Formula, Symmetry, Case, Method, Remark, Result
Pb₃CdS₂Se₂, "R3m, no. 160", -, r2SCAN meta-GGA, -, lattice parameter a 4.204 Å; c-axis lattice parameter 41.27 Å
MgSc4PtCu2, R-3m, -, PET-OMat-S (machine-learned potential), -, Voigt–Reuss–Hill shear modulus 31.43 GPa; E_VRH 83.31 GPa; elastic stiffness coefficient c11 131.2 GPa; elastic stiffness coefficient c12 62.36 GPa; elastic stiffness coefficient c13 47.63 GPa; elastic stiffness coefficient c33 138.4 GPa
Sr2TaTiNi2As4, C222, -, GGA-PBEsol, -, formation energy -0.78 eV/atom
Ag₅Cu₂, "C2/m, no. 12", "neutral Ag self-interstitial, Cu-rich environment, 35 atoms per supercell", r2SCAN meta-GGA, doubtful: a label or description may not fit the structure that was computed, ΔE_f 2.44 eV
D024 TiPd3, P63/mmc, -, r2SCAN meta-GGA, -, DOS within ~0.4 eV of E_F 0.454 states/eV per atom
NaH₂S₂O₄, "C2, no. 5", -, HSE06 hybrid DFT, -, lattice parameter a 15.18 Å; b 6.421 Å; c-axis lattice parameter 5.397 Å
YTa₃N₆, "P2₁/m, no. 11", -, rev-vdW-DF2, doubtful: it includes the strain energy of another functional's geometry, formation energy -1.50 eV/atom
KNbO₃, "Pm, no. 6", "La atom occupying a Nb lattice site, on 1 of 6 sublattice sites", r2SCAN meta-GGA, -, ΔE_sub 4.28 eV
NbIrCo₄, "F-43m, no. 216", "neutral Ir vacancy, 24-atom supercell", HSE12, "doubtful: the run may have ended in a false, metastable or unconverged electronic or spin state", DOS within ~0.4 eV of E_F 0.326 states/eV per atom; spin polarization near the Fermi level -18.09 %; total spin moment per cell 29.91 μB; maximum spin magnetic moment on a single atom 2.160 μB
RbKPtTe₂ (100) surface, "Imm2, no. 44", 6.0 Å thick film, r2SCAN meta-GGA, -, calculated energy gap 0.00 eV
Mg2AuAg, Fm-3m, "(110) surface, 4.6 Å film", EAM (force field), -, surface formation energy 0.51 J/m^2
Zn₃STeSe, "Cc, no. 9", -, PET-MAD-S 1.6 (machine-learned potential), -, formation energy -0.80 eV/atom
AgIn6Au5Sn3, P1, -, GGA-PBEsol, -, DOS within ~0.4 eV of E_F 0.343 states/eV per atom
TiRhCu, I4mm, "(110) surface, 8.9 Å film", GGA-PBEsol, -, work function φ 4.58 eV
Pt9CuIn2, P4/mmm, "neutral Pt vacancy (site 4 of 4), 24-atom cell", GGA-PBEsol, -, DOS within ~0.4 eV of E_F 0.780 states/eV per atom
Ti2HfMoC4, C2/m, -, mBEEF, doubtful: it includes the strain energy of another functional's geometry, formation energy -0.71 eV/atom
SrAlSi₂, "P-3m1, no. 164", "Sn atom occupying an Al lattice site, dopant: Sn, 5.56%", r2SCAN+D3(BJ)-ATM, -, DOS within ~0.4 eV of E_F 0.172 states/eV per atom
SnWMoS₆, "Cm, no. 8", "2D form, 2 layers thick", HSE06+D3, -, calculated min. direct gap 1.082 eV
Zr₃Ti₂Pt₃, "P6₃/mcm, no. 193", "neutral Pt on the Zr site, 32-atom supercell", GGA-PBEsol, -, DOS within ~0.4 eV of E_F 1.003 states/eV per atom
Mg2Zn5Hg3S6Se4, C2, -, revPBE0, doubtful: it includes the strain energy of another functional's geometry, alloy formation enthalpy from the I-4m2 parent compounds MgZn₄S₃Se₂ and MgHg₄S₃Se₂ 2.836 meV per atom
Ba₂CdAsBi (100) surface, "Cmc2₁, no. 36", 9.4 Å thick film, GGA-PBEsol, -, surface formation energy 0.65 J/m^2
PbSnS₂ (010) surface, "C2/m, no. 12", 8.2 Å thick film, WC, "doubtful: the cells may differ in a second way, such as a distortion that only some of them made, so their differences needn't come from the stated change", CBM depth below vacuum 3.35 eV
ordered Hf₀.₈Zr₀.₂S₁.₆Te₀.₄, "C2/m, no. 12", "2D form, layer number N = 1", r2SCAN+D3(BJ), -, CBM depth below vacuum 4.99 eV
Zr2Ni2GeSb, I-42d, -, SevenNet-l3i5 (machine-learned potential), -, incompressibility 137 GPa
CaLa₄N₄ (101) surface, "I4/m, no. 87", 8.9 Å thick film, r2SCAN+SOC, -, calculated energy gap 0.00 eV
NbGe (001) surface, "P2₁3, no. 198", 10.2 Å thick film, r2SCAN meta-GGA, -, DOS within ~0.2 eV of E_F 0.438 states/eV per atom
Cu9GaAl2, P4/mmm, "Cd substituting for Al, 1 in 8", r2SCAN+SOC, doubtful: it includes the strain energy of another functional's geometry, ΔE_sub 1.07 eV
Ti2AlC, R-3m, "neutral Al vacancy, 28-atom cell", r2SCAN+D3(BJ)-ATM, -, DOS within ~0.4 eV of E_F 0.466 states/eV per atom
HfPd₂Cu, "I4/mmm, no. 139", -, HISS+SOC, -, calculated energy gap 0.00 eV
Cs2KRbHg2Te2, P4222, -, GGA-PBEsol, -, directional harmonic mean hole mass ⟨1/m_h*⟩⁻¹ 0.650 m_0; alloy formation enthalpy from the P4222 parent compounds CsRbHgTe and CsKHgTe 6.988 meV per atom
W₂MoVO₈ (010) surface, "Cmmm, no. 65", 3.4 Å thick film, GGA-PBEsol, -, DOS within ~0.2 eV of E_F 0.582 states/eV per atom; maximum spin magnetic moment on a single atom 1.459 μB
AuBiAs, P213, -, PET-MAD-S 1.6 (machine-learned potential), -, cell volume per atom 24.2 Å³/atom